Calculated properties

Mg3Cd3S4Se2 [P3m1, No. 156], (0001) plane strained biaxially by -1.5% / HSE06 / lattice constant a 4.096 Å / lattice constant c 20.50 Å / density 3.882 g/cm³ / mean distance to the nearest neighbour 2.508 Å / shortest distance from Mg to its first shell of neighbours 2.448 Å / longest distance from Mg to its first shell of neighbours 2.572 Å
Cr2Rh3 [I4/mmm, No. 139] / PBEsol / lattice constant a 2.637 Å / lattice constant c 18.18 Å / density 10.84 g/cm³ / mean distance to the nearest neighbour 2.542 Å
BaCaZnBi2 [Cmc21, No. 36] / r2SCAN / lattice constant a 4.769 Å / lattice constant b 18.61 Å / lattice constant c 7.521 Å / density 6.577 g/cm³ / mean distance to the nearest neighbour 3.064 Å
ZrSnPt3Se10 [P3m1, No. 156] / r2SCAN+rVV10 / lattice constant a 3.757 Å / lattice constant c 28.10 Å / density 7.662 g/cm³ / mean distance to the nearest neighbour 2.588 Å
ThS [Fm-3m, No. 225] / r2SCAN / lattice constant a 5.724 Å / density 9.353 g/cm³ / mean distance to the nearest neighbour 2.862 Å [measured: a = 5.685 Å (NaCl type, 298 K), density 9.56 g/cm³ (cubic)]
Y5Cu4Ga [P4/mmm, No. 123] / r2SCAN / lattice constant a 3.484 Å / lattice constant c 17.46 Å / density 6.022 g/cm³ / mean distance to the nearest neighbour 3.009 Å / shortest distance from Cu to its first shell of neighbours 2.998 Å / longest distance from Cu to its first shell of neighbours 3.015 Å
BaPbTi2O6 [Amm2, No. 38], uniaxial [010] strain of +1.6% / r2SCAN / lattice constant a 7.829 Å / lattice constant b 5.753 Å / lattice constant c 5.739 Å / density 6.890 g/cm³ / mean distance to the nearest neighbour 2.027 Å / shortest distance from O to its first shell of neighbours 1.855 Å
Sc4PAsBi2 [P2/m, No. 10], (010) plane strained biaxially by -1% / r2SCAN / lattice constant a 6.828 Å / lattice constant b 4.013 Å / lattice constant c 7.053 Å / density 6.389 g/cm³ / mean distance to the nearest neighbour 2.762 Å / shortest distance from P to its first shell of neighbours 2.680 Å
V2Ti2O7 [C2/m, No. 12] / r2SCAN / lattice constant a 6.222 Å / lattice constant b 8.470 Å / lattice constant c 5.099 Å / density 3.871 g/cm³ / mean distance to the nearest neighbour 1.861 Å / β of the conventional cell 98.78 °
Nb3WO6 [R3, No. 146] / r2SCAN / lattice constant a 4.860 Å / lattice constant c 16.60 Å / density 8.197 g/cm³ / mean distance to the nearest neighbour 2.097 Å
B20 CrGe, at a pressure of 6 GPa / PBEsol / lattice constant a 4.651 Å / density 8.228 g/cm³ / mean distance to the nearest neighbour 2.357 Å / shortest distance from Cr to its first shell of neighbours 2.357 Å / longest distance from Cr to its first shell of neighbours 2.853 Å / change in volume -3.118 % [measured: CrGe (FeSi type (B20), P213) at ambient pressure: a = 4.789 Å]
Ba2PtNi3 [R-3m, No. 166], uniaxial [0001] strain of -2% / r2SCAN / lattice constant a 5.493 Å / lattice constant c 12.85 Å / density 9.586 g/cm³ / mean distance to the nearest neighbour 2.803 Å / shortest distance from Ba to its first shell of neighbours 3.082 Å / longest distance from Ba to its first shell of neighbours 3.326 Å